Compound	System	Theory	Result
NbCl2F3 + HCl → NbCl3F2 + HF protolysis transition state in the gas phase	singlet path	ωB97X-D3(BJ)	Nb-F distance (breaking bond) 2.09 Å; Nb-F Mayer bond order (breaking bond) 0.49; H-Cl distance (breaking bond) 1.51 Å; H-Cl Mayer bond order (breaking bond) 0.54; Nb-Cl distance (forming bond) 2.60 Å; Nb-Cl Mayer bond order (forming bond) 0.58
ligand redistribution NbF5(g) + GeH4(g) → NbHF4(g) + GeH3F(g)	-	ωB97X-D3(BJ)	Nb-F distance (reacting bond in the first reactant) 1.87 Å; Nb-F Mayer bond order (reacting bond in the first reactant) 0.93; Hirshfeld charge on the Nb in the first reactant 1.16 e; Ge-H distance (reacting bond in the second reactant) 1.53 Å; Ge-H Mayer bond order (reacting bond in the second reactant) 0.96; Hirshfeld charge on the Ge in the second reactant 0.24 e